First-principles data

- NiMn3Cr8S16 (space group R3m, No. 160): DFT (r2SCAN) electric field gradient (EFG) Vzz at nickel nuclei -6.73 ×10²¹ V/m², quadrupole asymmetry parameter for nickel 0.00, unsigned quadrupole coupling constant (QCC) of Ni 26.4 MHz, highest zero-field quadrupole resonance frequency of the Ni nuclei 13.2 MHz